With ωB97M-V//ωB97X-D3(BJ), we obtain for gaseous InI3 (name: indium triiodide) an E(cation, optimized) − E(cation, neutral geometry) of -0.60 eV and an energy of the optimised anion relative to the vertically formed anion of -1.25 eV. Calculations on gaseous GaMe(iPr) (name: isopropyl(methyl)gallium) with ωB97M-V//ωB97X-D3(BJ) yield an E(cation, optimized) − E(cation, neutral geometry) of -1.05 eV and an energy of the optimised anion relative to the vertically formed anion of -0.36 eV. With ωB97M-V//ωB97X-D3(BJ), we obtain for gaseous WF2Cl2 (name: dichlorodifluorotungsten) an E(cation, optimized) − E(cation, neutral geometry) of -0.52 eV and an energy of the optimised anion relative to the vertically formed anion of -1.58 eV. With ωB97M-V//ωB97X-D3(BJ), we obtain for gaseous GeH2(C2H4) (name: (ethylene)dihydridogermanium) an E(cation, optimized) − E(cation, neutral geometry) of -0.52 eV. Calculations on gaseous Cu(acac)2 (name: bis(acetylacetonato)copper) with ωB97M-V//ωB97X-D3(BJ) (remark: a ground state's spin is unsure) yield an E(cation, optimized) − E(cation, neutral geometry) of -0.38 eV. With ωB97M-V//ωB97X-D3(BJ), we obtain for gaseous ZrEtCl (name: chloro(ethyl)zirconium) (remark: a ground state's spin is unsure) an E(cation, optimized) − E(cation, neutral geometry) of -0.11 eV and an energy of the optimised anion relative to the vertically formed anion of -0.11 eV. With ωB97M-V//ωB97X-D3(BJ), we obtain for gaseous IrO2(OH)2 (name: dihydroxodioxoiridium) an E(cation, optimized) − E(cation, neutral geometry) of -0.34 eV and an energy of the optimised anion relative to the vertically formed anion of -1.02 eV. With ωB97M-V//ωB97X-D3(BJ), we obtain for gaseous SiF4 (name: silicon tetrafluoride) an E(cation, optimized) − E(cation, neutral geometry) of -0.66 eV. With ωB97M-V//ωB97X-D3(BJ), we obtain for gaseous CCl2I (name: dichloroiodomethyl radical) an E(cation, optimized) − E(cation, neutral geometry) of -0.33 eV and an energy of the optimised anion relative to the vertically formed anion of -1.10 eV. Calculations on gaseous Ru(dmbd)(CO)2 (name: dicarbonyl(2,3-dimethylbutadiene)ruthenium) with ωB97M-V//ωB97X-D3(BJ) yield an E(cation, optimized) − E(cation, neutral geometry) of -1.10 eV and an energy of the optimised anion relative to the vertically formed anion of -0.23 eV. With ωB97M-V//ωB97X-D3(BJ), we obtain for gaseous GeBrI (name: bromoiodogermylene) an E(cation, optimized) − E(cation, neutral geometry) of -0.23 eV and an energy of the optimised anion relative to the vertically formed anion of -0.26 eV. Calculations on gaseous RuF2(CO)2 (name: dicarbonyldifluororuthenium) with ωB97M-V//ωB97X-D3(BJ) (remark: a ground state's spin is unsure) yield an E(cation, optimized) − E(cation, neutral geometry) of -1.18 eV and an energy of the optimised anion relative to the vertically formed anion of -1.48 eV. Calculations on gaseous MoCpCl(CO) (name: carbonylchloro(cyclopentadienyl)molybdenum) with ωB97M-V//ωB97X-D3(BJ) (remark: a ground state's spin is unsure) yield an E(cation, optimized) − E(cation, neutral geometry) of -0.48 eV. With ωB97M-V//ωB97X-D3(BJ), we obtain for gaseous CaI (name: calcium monoiodide) an E(cation, optimized) − E(cation, neutral geometry) of 0.01 eV and an energy of the optimised anion relative to the vertically formed anion of -0.12 eV. Calculations on gaseous InH(OH)2 (name: hydridodihydroxoindium) with ωB97M-V//ωB97X-D3(BJ) yield a cation energy change on optimisation from the neutral molecule's geometry (cation isomerises) of -3.60 eV. With ωB97M-V//ωB97X-D3(BJ), we obtain for gaseous HfCp2H (name: bis(cyclopentadienyl)hydridohafnium) an E(cation, optimized) − E(cation, neutral geometry) of -0.10 eV. Calculations on gaseous GeMe(vinyl) (name: methyl(vinyl)germanium) with ωB97M-V//ωB97X-D3(BJ) yield an E(cation, optimized) − E(cation, neutral geometry) of -0.46 eV and an energy of the optimised anion relative to the vertically formed anion of -0.12 eV. Calculations on gaseous TaO(OMe) (name: methoxooxotantalum) with ωB97M-V//ωB97X-D3(BJ) (remark: spin-contaminated) yield an E(cation, optimized) − E(cation, neutral geometry) of -0.13 eV and an energy of the optimised anion relative to the vertically formed anion of -0.21 eV. Calculations on gaseous TaMe5 (name: pentamethyltantalum) with ωB97M-V//ωB97X-D3(BJ) yield a cation energy change on optimisation from the neutral molecule's geometry (cation isomerises) of -1.34 eV and an energy of the optimised anion relative to the vertically formed anion of -0.21 eV. Calculations on gaseous IrCl3 (name: iridium trichloride) with ωB97M-V//ωB97X-D3(BJ) (remark: a ground state's spin is unsure) yield an E(cation, optimized) − E(cation, neutral geometry) of -0.17 eV and an energy of the optimised anion relative to the vertically formed anion of -0.33 eV. Calculations on gaseous MoCp(CO)2(NO) (name: dicarbonyl(cyclopentadienyl)(nitrosyl)molybdenum) with ωB97M-V//ωB97X-D3(BJ) yield an E(cation, optimized) − E(cation, neutral geometry) of -0.33 eV and an energy of the optimised anion relative to the vertically formed anion of -0.60 eV. Calculations on gaseous Al(vinyl)Cl (name: chloro(vinyl)aluminium) with ωB97M-V//ωB97X-D3(BJ) yield an E(cation, optimized) − E(cation, neutral geometry) of -0.90 eV and an energy of the optimised anion relative to the vertically formed anion of -0.49 eV. Calculations on gaseous GeH(NH2)2 (name: diamidohydridogermanium) with ωB97M-V//ωB97X-D3(BJ) yield an E(cation, optimized) − E(cation, neutral geometry) of -1.22 eV and an energy of the optimised anion relative to the vertically formed anion of -0.84 eV. Calculations on gaseous SnMeI (name: iodo(methyl)tin) with ωB97M-V//ωB97X-D3(BJ) yield an E(cation, optimized) − E(cation, neutral geometry) of -0.23 eV and an energy of the optimised anion relative to the vertically formed anion of -0.19 eV.